DFT results

With optB88-vdW//r2SCAN+rVV10, we obtain for the reaction Mo(PhEt)2 → Mo(PhEt)* + PhEt (Mo(PhEt)2 = bis(ethylbenzene)molybdenum) on amorphous SiO₂ with 4.1 OH/nm² (slab cell with a surface area of 1.45 nm²) (remark: not checked against measurements; one patch of a glass that a learned potential made; the slab has a lower form) a ΔE, separated reactants → separated products of 1.31 eV.
With optB88-vdW//rev-vdW-DF2, we obtain for MoBr₂* → MoBr* + Br* on Mo(321) (remark: this method puts whole depositions too far uphill) a reaction energy with each species adsorbed separately of -0.28 eV.
Calculations on the NH₃* + O* → NH₂* + OH* step on the (0001) surface of Ru with optB88-vdW//rev-vdW-DF2 (remark: not checked against measurements) yield a reaction energy with each species adsorbed separately of 0.58 eV.
With RPBE//r2SCAN+rVV10, we obtain for the reaction Cl* + H* → HCl(g) (recombinative desorption; both atoms leave one Si atom) with both atoms from the first of two neighbouring top atoms that aren't dimerised (SiH-Cl and GeH-H) on otherwise H-saturated Si(001)(2×1) (lateral cell area of 2.36 nm²) (remark: not checked against measurements) a net reaction energy to the desorbed, separated products of 1.70 eV, a ΔE_rxn (adsorbed products, before desorption) of 1.59 eV and a product desorption energy of 0.12 eV.
With r2SCAN+rVV10, we obtain for the reaction O-H* + MoO2Cl2 → O-MoO2Cl* + HCl at a full inhibitor layer of bis(dimethylamino)dimethylsilane (bound by SiMe2(NMe2)2 + H* → SiC4H12N* + C2H7N; 2.3 per nm²) on hydroxylated monoclinic ZrO₂ (-111) surface with a bridging OH density of 4.5 nm⁻² (slab cell with a surface area of 1.33 nm²) (remark: not checked against measurements; other bonds change too; the reference layer relaxed to a lower form) a ΔE, separated reactants → separated products of 0.72 eV.
With HSE06-D3(BJ)//r2SCAN+rVV10, we obtain for the reaction Mo(CO)6 → MoC6O6* (in which the surface's Si-N bond parts) on amorphous Si₃N₄ with F and NH surface densities of 4.3 and 4.3 nm⁻², respectively (slab cell with a surface area of 1.16 nm²) (remark: not checked against measurements; its edge-sharing tetrahedra may be unusually reactive; one patch of a glass that a learned potential made; the slab has a lower form) a ΔE, separated reactants → adsorbed products of -0.56 eV.
With RPBE//rev-vdW-DF2, we obtain for the reaction Ru(acac)* → Ru* + acac* on Ru/Si-terminated CsCl-type RuSi(110) (acac: acetylacetonate) (remark: this method puts whole depositions too far uphill) a reaction energy with each species adsorbed separately of 1.42 eV.
With RPBE//rev-vdW-DF2, we obtain for Ru(CH₃CH(CH₂)CH₃)Cl(CO)₃* → RuCl(CO)₃* + CH₃CH(CH₂)CH₃* on the Al-terminated RuAl(100) surface (remark: this method puts whole depositions too far uphill) a reaction energy with each species adsorbed separately of -0.75 eV.
With optB88-vdW//rev-vdW-DF2, we obtain for the reaction RhH(PF3)2* → Rh(PF3)2* + H* on Rh(111) (remark: this method puts whole depositions too far uphill; a bond is so stretched that an adsorbate may be little more than its pieces; a ligand is bound by another atom than usual) a reaction energy with each species adsorbed separately of 0.06 eV.
With rev-vdW-DF2, we obtain for the reaction Rh(CH2CHCH)* → Rh* + CH2CHCH* on Si-terminated MnP-type RhSi(011) (axes b < a < c) (remark: this method puts whole depositions too far uphill) a reaction energy with each species adsorbed separately of 0.28 eV.
Calculations on CH₃NH* → CH₂NH* + H* on W(110) with r2SCAN+rVV10//rev-vdW-DF2 (remark: not checked against measurements) yield a reaction energy with each species adsorbed separately of -0.93 eV.
With r2SCAN+rVV10//rev-vdW-DF2, we obtain for the step MoCl₅* + Si* → MoCl₄* + SiCl* on the Si-terminated (112) facet of the tetragonal phase of MoSi₂ (remark: this method puts whole depositions too far uphill; the surface itself rearranges) a reaction energy with each species adsorbed separately of -0.07 eV.